Calculated properties

- Bi4Te3Se3 [R3m], electrons: HSE06+SOC highest power factor over relaxation time (300 K) 2.2 ×10¹⁰ W/(m K² s), highest power factor over relaxation time (600 K) 5.5 ×10¹⁰ W/(m K² s), highest power factor over relaxation time (900 K) 12 ×10¹⁰ W/(m K² s)
- hexagonal neodymium heptatantalate [P6̄c2], at 300 kelvin: r²SCAN heat capacity weighted anharmonic linewidth percent of frequency 5.4
- LaTeF [P63/mmc]: HSE06+SOC undoped Seebeck coefficient (600 K) -393 μV/K
- antiperovskite Sr₃BiN (100) on HfO₂ (010) [Pbca]: r2SCAN+rVV10 interface dipole -3.15 eV
- monoclinic PtNi₃Si₄ [P2₁/m], neutral vacancy on the platinum sublattice, platinum-rich environment: r²SCAN unrelaxed formation energy 3.16 eV
- amorphous GeO2, interstitial Ti, mean over sites: HSE (remark: this method missed its lab check; a learned potential made the glass; only 1 of 6 sites gave a value) vertical level above valence band (charge +2 to +1) 4.37 eV, vertical level below conduction band (charge +2 to +1) 0.83 eV, vertical level above valence band (charge +1 to +2) 1.78 eV, vertical level below conduction band (charge +1 to +2) 3.41 eV
- tetragonal Zn₂Au₃Mn [P4/mmm]: r2SCAN+SOC orbital moments (spins along c, Mn) 0.003 μB, orbital moments (spins along a, Mn) -0.006 μB
- HfRuRhSn [I-4m2]: r²SCAN electrons per atom (filled shells, Sn 5s) 1.2, band centre from the Fermi level (filled shells, Sn 5s) -8.98 eV, electrons per atom (filled shells, Sn 5p) 2.7, band centre from the Fermi level (filled shells, Sn 5p) -4.35 eV
- monoclinic SnCdAg₂Se₃S [Cm]: GW (G₀W₀@HSE06) theoretical least direct gap 1.26 eV, theoretical band gap with spin-orbit coupling 1.23 eV, theoretical least direct gap with spin-orbit coupling 1.23 eV
- RbAgAuBr6 [P1], 197Au Mössbauer spectrum: r2SCAN+rVV10 quadrupole splitting (Au) -0.33 mm/s, field gradient Vzz (Au) -2.90 ×10²¹ V/m², field gradient's asymmetry (Au) 0.60
- 2D heterostructure MoSi₂N₄/Bi₂Te₂Se: HSE06 with a spin-orbit shift theoretical lower sheet's gap 0.506 eV, theoretical upper sheet's gap 2.396 eV
- orthorhombic IrGe [Pnma]: r²SCAN field gradient Vzz (Ir) 19.9 ×10²¹ V/m², field gradient's asymmetry (Ir) 0.80, quadrupole coupling size (Ir) 393 MHz, highest NQR line (Ir) 216 MHz
- rhombohedral LiMn₃H₆Se₈O₂₄ [R3̄], at 300 kelvin: r2SCAN+U heat capacity weighted anharmonic linewidth percent of frequency 3.5
- SrMnO3 [Pm-3m]: r²SCAN Neel temperature 164 K, mean field temperature 272 K, Curie Weiss temperature -430 K, magnon bandwidth 45 meV, fastest magnon speed 14 km/s; vs measured: Néel temperature = 260 K (perovskite)
- rhombohedral VTiSe₃ [R3̄]: r2SCAN+SOC magnetic anisotropy constant 0.030 MJ/m³, magnetic anisotropy energy 0.019 meV per magnetic atom
- monoclinic IrAgBr₄ [C2/m], iridium-193 Mössbauer spectra: r2SCAN+rVV10 quadrupole splitting (Ir) -2.51 mm/s, field gradient Vzz (Ir) -16.0 ×10²¹ V/m², field gradient's asymmetry (Ir) 0.33